Calculated properties

According to r2SCAN+rVV10, BiSbBr6 (C2, #5) has a me* of 0.71 mₑ.